DFT results

| formula | space group | case | theory | result |
|---|---|---|---|---|
| Sc2Sb2Se3Te3 | Pm | at 4 GPa | r2SCAN+D3(BJ) | maximum first-shell Te–neighbour separation r_max 2.997 Å; ΔV/V -9.329 % |
| SnTe | #62 | uniaxial strain ∥ [010]: +1% | r2SCAN+rVV10 | maximum first-shell Te–neighbour separation r_max 3.000 Å; average Poisson strain -0.413 % |
| MnCdTe2 | #8 | -2% equibiaxial strain in (001) | DFT-r2SCAN | maximum first-shell Te–neighbour separation r_max 2.830 Å; strain perpendicular to the (001) plane 1.786 % |
| HgPbTe2 | #12 | -2.4% equibiaxial strain in (010) | DFT-r2SCAN | maximum first-shell Te–neighbour separation r_max 3.423 Å; strain perpendicular to the (010) plane 4.033 % |
| Ir3Se2Te4 | #12 | uniaxial strain ∥ [100]: -1.5% | DFT-r2SCAN | maximum first-shell Te–neighbour separation r_max 2.876 Å; average Poisson strain 0.515 % |
| W4Se5Te3 | Cm | +2.4% uniaxial strain along [010] | r2SCAN+D3(BJ) | maximum first-shell Te–neighbour separation r_max 2.724 Å; average Poisson strain -0.458 % |
| Ir8Te5S7 | P1 | -2.4% biaxial strain in the (001) plane | DFT-r2SCAN | maximum first-shell Te–neighbour separation r_max 2.676 Å; strain perpendicular to the (001) plane 1.625 % |
| MgPb3TeS2Se | P1 | - | DFT-HSE06 | maximum first-shell Te–neighbour separation r_max 3.380 Å |
| Hg2Zn6S6TeSe | #44 | -1.6% equibiaxial strain in (001) | DFT-HSE06 | maximum first-shell Te–neighbour separation r_max 2.591 Å; strain perpendicular to the (001) plane 1.953 % |
| GaIn3S4Te2 | #8 | at a pressure of 1.5 GPa | DFT-r2SCAN | maximum first-shell Te–neighbour separation r_max 2.764 Å; ΔV/V -5.771 % |
| SnTeS4 | #2 | -0.5% equibiaxial strain in (100) | r2SCAN+D3(BJ) | maximum first-shell Te–neighbour separation r_max 2.881 Å; strain perpendicular to the (100) plane 0.238 % |
| C12H12N2Te2 | #2 | at a pressure of 3 GPa | HSE06+D3 | maximum first-shell Te–neighbour separation r_max 2.101 Å; ΔV/V -16.28 % |
| Zn2Be2STe3 | #25 | at a pressure of 1 GPa | DFT-HSE06 | maximum first-shell Te–neighbour separation r_max 2.597 Å; ΔV/V -1.595 % |
| Rb2Cu2STe | Amm2 | -3% uniaxial strain along [010] | DFT-HSE06 | maximum first-shell Te–neighbour separation r_max 2.453 Å |
| BiLa2Te | #67 | +0.75% equibiaxial strain in (001) | DFT-r2SCAN | maximum first-shell Te–neighbour separation r_max 3.332 Å; strain perpendicular to the (001) plane -0.582 % |
| distorted 1T-NbTe2 | - | +3% equibiaxial strain in (010) | DFT-r2SCAN | maximum first-shell Te–neighbour separation r_max 2.992 Å; strain perpendicular to the (010) plane -1.177 % |